r²SCAN+rVV10 gives Au(001) on C-ended WC(0001) (tungsten carbide structure) a work of separation W_sep of 2.70 J/m^2, a work of adhesion (capped at twice the metal surface energy) of 2.70 J/m^2 and an interfacial distance of 1.64 angstrom. r²SCAN+rVV10 predicts that the cubic silver chloride (100)/orthorhombic barium titanate (100) interface has a work of separation W_sep of 1.15 J/m^2, a shortest distance across the interface of 2.53 angstrom and an interface dipole potential of 0.306 eV. r²SCAN+rVV10 gives P-3m1 Ti2O(01-11) on I-42d CuGaTe2(103) (remark: this method failed a lab check: work of separation) a work of separation W_sep of 1.82 J/m^2. r²SCAN+rVV10 gives YGa2 (P6/mmm) (partner: Al(001), face: (1 0 0)) an interfacial adhesion work W_adh with Al(001) at the r²SCAN+rVV10 level of 2.96 J/m^2.